Simulation summary

1. amorphous Al2O3 with 7.2 OH per nm², reaction [CHO2]* + Mo(CO)6 → [CHO2]Mo(CO)5* + CO at a full inhibitor layer of HCOOH (bound by HCOOH + OH* → CHO2* + H2O; 4.5 per nm²), less one molecule per cell,, 1.11 nm² cell, gas at 10 Pa: transition-state theory on r2SCAN+rVV10 (remark: not checked against measurements; an unconfirmed saddle; one patch of a glass that a learned potential made; the slab has a lower form; with estimated vibrations) Arrhenius activation energy of the reaction from the adsorbed state at 250 °C 1.31 eV, log10 of the prefactor of the reaction from the adsorbed state in s⁻¹ at 250 °C 12.3, log k (base 10, k in s⁻¹) for the surface reaction from the adsorbed state at 250 °C -0.3, log10(k_−1/s⁻¹) for the reverse step at 250 °C 7.6, log10 of the reactive sticking probability at 250 °C -11.2